{"compound": "Al2STe2", "space_group": "#44", "method": "DFT (PBEsol)", "calculated direct band gap [eV]": 2.253}
{"compound": "AsS", "space_group": "C2/c", "method": "r2SCAN0", "calculated direct band gap [eV]": 3.120}
{"compound": "Li3SSe3V", "space_group": "#160", "method": "DFT (PBEsol)", "calculated direct band gap [eV]": 1.800}
{"compound": "Cs3Cu2I", "space_group": "#123", "method": "SCAN", "remark": "doubtful: the gap is so narrow that the bands may be crossed or inverted", "calculated direct band gap [eV]": 0.939}
{"compound": "BrCl3Sn", "space_group": "#31", "system": "at 1 GPa", "method": "DD-r2SCANH", "calculated direct band gap [eV]": 6.025}
{"compound": "AlFeMgNb", "space_group": "#216", "system": "constrained to the MgNbRuAl lattice", "method": "PBE0", "calculated direct band gap [eV]": 2.090, "max. atomic spin moment m_s [Bohr magnetons]": 0.021}
{"compound": "SnPb7Se4Te4", "space_group": "Pm", "method": "HSE06 hybrid DFT", "calculated direct band gap [eV]": 0.726}
{"compound": "Cu4SSb4Se3Te4", "space_group": "#6", "system": "-2% equibiaxial strain in (001)", "method": "r2SCAN+D3(BJ)", "calculated direct band gap [eV]": 0.650}